Calculated properties

Formula, System, Method, Mean Si–P distance over 4 neighbors of the other Si of the defect pair in a 64-site cell with one k-point [Å], "⟨d(Si–P)⟩ over 4 P neighbors of one of the two Si in the defect (64-site cell, single k-point) [Å]", net spin magnetic moment [μB]
GaP (gallium monophosphide), "complex formed by Si substituting for Ga and Si substituting for Ga, defect charge +1, point group C2v", DFT-r2SCAN, 2.289, 2.289, 1